First-principles data

beta-gallium oxide (C2/m, monoclinic), Ar_i defect / HSE06 / nearest-neighbour Ar–O distance, charge state 0 2.29 Å